Computed values

Task: estimate the r²SCAN result for AgSbS2 in C2/c, no. 15.
Answer: net magnetic moment μ 0.00 μB/atom

Q: What does r²SCAN+rVV10 give for delafossite CuScO2 in R-3m, no. 166?
A: The volumetric mass density is 4.63 g/cm³, the energy above the lowest-energy combination of other phases is 25 meV/atom and the energy of cohesion is 6.13 eV per atom.

Q: What does HSE06 give for Na2Ca3AgAs3 in Amm2, no. 38?
A: The net magnetic moment μ is 0.00 μB/atom.

Q: What does r²SCAN give for Cs2NaAlSb2 in Ibam, no. 72?
A: The net magnetic moment μ is 0.00 μB/atom.

Q: What does PBEsol with the coupling to phonons give for BaTl3 in P63/mmc, no. 194?
A: The linear specific heat coefficient is 9.66 mJ/(mol K²).

Task: estimate the BSE on r²SCAN result for o-LiBH4.
Answer: Li K-edge linear dichroism 16.800 Mb and Bethe-Salpeter exciton binding energy Eb of the first Li 1s absorption peak 2.3 eV

In the lab, V2O5 (Pmmn) shows a thermal conductivity of 4.4 W/(m K) (298 K).
Task: estimate the Boltzmann equation in PET-OMat, on a structure that the potential relaxed and DFT didn't result for V2O5 in C2/m (temperature: 300).
Answer: average lattice thermal conductivity at room temperature from the Boltzmann transport equation with a machine-learned potential 3.06 W/(m K), lattice thermal conductivity along the most conductive direction at room temperature from the Boltzmann transport equation with a machine-learned potential 4.99 W/(m K), average lattice thermal conductivity without isotope scattering at room temperature from the Boltzmann transport equation with a machine-learned interatomic potential 3.06 W/(m K), mode-averaged relative phonon linewidth ⟨Γ/ω⟩ (MLFF + BTE, 300 K) 4.2 %, κC/(κP + κC) at room temperature (phonon BTE, ML potential) 13 % and four-phonon scattering fraction for heat-carrying phonons at room temperature (BTE, MLIP) 14 %

Experimentally, Cr2S3 (R-3) has a density of 3.77 g/cm³ (rhombohedral). Experimentally, Cr2S3 (phase not stated) has a cohesive energy of 4.05 eV per atom (heats of formation).
Q: What does r²SCAN+rVV10 give for rhombohedral Cr2S3 in R-3?
A: The volumetric mass density is 3.93 g/cm³ and the energy of cohesion is 4.40 eV per atom.

Q: What does r²SCAN give for CaPdIn in P-62m, no. 189?
A: The volume per atom is 22.5 A^3/atom.

Q: What does phonons alone in PBEsol, at 300 K give for TiWB2 in Amm2, no. 38?
A: The electron mean free path λ (300 K) is 18.4 nm.

Q: What does isotropic Eliashberg theory in PBEsol give for Cu2ZrIn in Fm-3m?
A: The isotropic Eliashberg Tc is 0.0 K.

Q: What does r²SCAN+rVV10 give for Ca2Sn in Pnma, no. 62?
A: The m*_DOS,e is 0.44 m_0, the electron effective mass in the lightest direction is 0.14 m_0, the electron effective mass in the heaviest direction is 0.64 m_0, the interband spacing to the next-higher band at the electron band edge is 0.75 eV, the m*_DOS,h is 0.55 m_0 and the mh* along the lightest direction is 0.16 m_0.

Task: estimate the a fit to the RPA's screening (on r²SCAN's bands) result for PbCO3 in R3m, no. 160.
Answer: reciprocal screening length 1.35 Å⁻¹

Q: What does r²SCAN give for TiCoAl5 in P4/mmm, no. 123?
A: The r2SCAN square-wire resistivity ρ (w = 8 nm, T = 300 K) is 22.8 μΩ-cm.

Q: What does HSE06 give for Sb2O2(SO4) in C2?
A: The calculated energy band gap is 4.96 eV.

Q: What does PBEsol, harmonic give for NaBF4 in I41/a?
A: The minimum PBEsol ω_opt at Γ (< 0 if imaginary) is 84 cm⁻¹, the GGA-PBEsol frequency of the top Gamma-point phonon excluding the LO shift is 1083 cm⁻¹, the PBEsol frequency of the softest cell-doubling mode (negative values denote imaginary modes) is 19 cm⁻¹, the GGA-PBEsol frequency of the leading phonon instability (negative, 0 if absent) is 0 cm⁻¹, the ω_max (PBEsol phonons) is 1150 cm⁻¹ and the average phonon frequency (PBEsol) is 399 cm⁻¹.

Task: estimate the r²SCAN+rVV10 result for CaIn2Te4 in R-3m.
Answer: m*_DOS,e 0.11 m_0, electron effective mass in the lightest direction 0.11 m_0, electron effective mass in the heaviest direction 0.16 m_0, interband spacing to the next-higher band at the electron band edge 0.95 eV, m*_DOS,h 2.34 m_0 and mh* along the lightest direction 0.72 m_0

Q: What does HSE06 give for BiHg2BeF7 in Pc, no. 7?
A: The calculated min. direct gap is 4.17 eV, the calculated fundamental gap including spin–orbit effects is 3.99 eV, the volumetric mass density is 6.69 g/cm³ and the energy above the lowest-energy combination of other phases is 39 meV/atom.

Task: estimate the r²SCAN+rVV10 result for InF3·3H2O in Pc, no. 7.
Answer: net magnetic moment μ 0.00 μB/atom

Q: What does HSE06 give for Rb2NaBiF6 in Fm-3m?
A: The formation energy is -2.69 eV per atom.

Q: What does HSE06 give for Ca3Y(BO3)3 in Amm2, no. 38?
A: The calculated min. direct gap is 6.06 eV.

Q: What does an independent-particle absorption spectrum (r²SCAN+rVV10, shifted to HSE06's gap) give for Be10P2Se7 in P42/nmc?
A: The independent-particle electronic dielectric constant is 6.31, the zero-frequency birefringence at the independent-particle level is 0.024, the independent-particle refractive index in the long-wavelength limit is 2.51, the polarization-dependent absorption edge shift is 1.37 eV and the calculated absorption onset relative to the band gap is 1.27 eV.

Q: What does the Bethe-Salpeter equation (on r²SCAN's bands) give for perovskite RbCaH3?
A: The BSE binding energy of the lowest singlet exciton is 0.849 eV, the splitting between the lowest singlet and the lowest bright exciton is 77 meV, the total oscillator strength of the lowest bright exciton is 9.09 per nm³, the lowest bright exciton oscillator strength for optimally polarised light is 9.1 per nm³ and the singlet–triplet energy gap ΔEST is 370.4 meV.

Q: What does HSE06 give for Mg2SbI in R-3m?
A: The calculated min. direct gap is 2.41 eV.

Task: estimate the r²SCAN result for NaLiCdO2 in I212121.
Answer: electron effective mass 0.39 m_0

Q: What does LDA give for PdZn2 in Pnma, no. 62?
A: The volumetric mass density is 9.90 g/cm³ and the N(EF) is 0.21 per eV per atom.

Task: estimate the r²SCAN, from the optical spectrum result for BaRe2P2 in I4/mmm.
Answer: free-carrier plasma energy 4.44 eV

Task: estimate the r²SCAN result for Sr2Au2GeSi in P-6m2, no. 187.
Answer: formation energy -0.71 eV per atom

Task: estimate the r²SCAN+rVV10 result for Ga5Te6Cl3 in Pm, no. 6.
Answer: electron effective mass 0.44 m_0

Task: estimate the PBEsol result for Li2Ti4N5 in P-3m1, no. 164.
Answer: volume per atom 9.0 A^3/atom

Task: estimate the HSE06 result for Ba(N3)2 in R-3m, no. 166.
Answer: high-frequency dielectric constant ε∞ 2.68, frequency of the softest optical mode at the Brillouin-zone center 75 cm⁻¹ and max. Gamma-point phonon frequency (incl. LO/TO splitting) 2316 cm⁻¹

Task: estimate the PBEsol result for SrOs4Sb12 in Im-3.
Answer: full-QHA αV/3 at room temperature (PBEsol) 8.5 10⁻⁶/K and fraction of the positive thermal expansion canceled by negative-Grüneisen modes at room temperature (PBEsol) 3 %